Ba3CeIr2O9 [#194] was studied in DFT-HSE06, where its computed least direct gap equals 1.53 eV.
The (100) surface plane of AgMg8Cd7Te16 [#6] (slab: large) was studied in the study of adsorption in BEEF-vdW (on RPBE's structures), where its spread of the adsorption energy of Cl over BEEF-vdW's ensemble equals 0.17 eV.
CsTa9W4GaBi4 [#47] was studied in DFT-r2SCAN, where its formation energy equals -0.05 eV per atom.
Within r²SCAN+rVV10, GdAg7ZnSn3Te4Se8 [#1] is found to have a computed band gap of 0.32 eV.
The (310) surface of Cs8PdI6 [I4/mmm] was studied in r²SCAN+rVV10 (remark: may be polar), where its surface energy equals 0.24 J/m².
Heusler Ni2FeAl was studied in DFT-r2SCAN, where its volume equals 11.6 Å³ per atom.
Mg7Be15In2Te24 [P1] was studied in HSEsol, where its magnetic moment equals 0.00 μB per atom.
Cs10Mg7Zn3As10 [#21] was studied in r²SCAN+rVV10, where its density equals 4.62 g/cm³, its energy above competing phases equals 7 meV/atom and its cohesive energy equals 2.64 eV/atom.